First-principles data

tetragonal ScZnIn<sub>2</sub> (space group P4/mmm), neutral boron at an interstitial site (B<sub>i</sub>), vs. pure elements, 32 atoms/cell by PET-OMat-S (machine-learned potential) -> defect formation energy 1.43 eV
orthorhombic Cu<sub>2</sub>GeSe<sub>3</sub>(010) surface, film 11.7 angstroms in thickness by PBEsol -> work function 4.77 eV
orthorhombic TlMnCl<sub>3</sub>(001) surface (space group Pnma), film 7.2 angstroms in thickness by HSE12s -> electron affinity 2.69 eV
trigonal SnGeS<sub>2</sub>Se<sub>2</sub> (space group P3m1), neutral germanium self-interstitial (Ge<sub>i</sub>), 24-atom simulation cell by HSE06+D3(BJ) -> theoretical widest gap near the Fermi level 0.356 eV, theoretical gap between filled and empty levels 0.000 eV
tetragonal LaPtPdAl<sub>2</sub> (space group P4/nmm), neutral antisite aluminum on the platinum sublattice (Al<sub>Pt</sub>), 30-atom simulation cell by r2SCAN -> density of states within about 0.4 eV of the Fermi level 0.590 states/eV per atom
SiO2 (space group Cmc21), H substituting for O (site 2 of 5), 1 in 16 by r2SCAN -> substitution energy 7.03 eV
η-carbide-type Ti<sub>4</sub>Cu<sub>2</sub>O, copper-site lithium (Li<sub>Cu</sub>), 1 out of 8 by PBEsol -> density of states within about 0.4 eV of the Fermi level 0.882 states/eV per atom, spin polarisation near the Fermi level -3.37 %, net spin moment of the cell 2.013 μB, largest spin moment on one atom 0.127 μB
tetragonal MgZrRuRh (space group P4mm), magnesium-site copper (Cu<sub>Mg</sub>), 1 out of 8 by PET-OMat-S (machine-learned potential) -> substitution energy 1.19 eV